| Formula | Case | Theory | Remark | Result |
|---|---|---|---|---|
| cubic diamond (C) | Zn_C, charge 0, spin 1, about C2v symmetry, nucleus: C with 3 C at 1.49 to 1.50 Å and 1 Zn at 1.84 Å, with the most spin, mean of 2 alike | r2SCAN on HSE06 geometries | in a test radical the isotropic part was over 25% off the all-electron value | ¹³C isotropic hyperfine parameter a_iso 42.7 MHz; b(¹³C) (where A∥ = a + 2b) 24.7 MHz |
| 4H-SiC | nearest-neighbor C_Si–O_C pair, 4H polytype, charge +1, spin 1/2, on the hexagonal site of C and the quasi-cubic site of Si, about Cs symmetry, nucleus: C with 4 Si at 1.88 to 1.90 Å, 4.42 Å from the atom with the most spin | DD-PBE0 on HSE06 geometries | - | ¹³C isotropic hyperfine parameter a_iso 17.9 MHz; b(¹³C) (where A∥ = a + 2b) 1.75 MHz; net unpaired spin inside the atomic Voronoi polyhedron 0.018 electrons |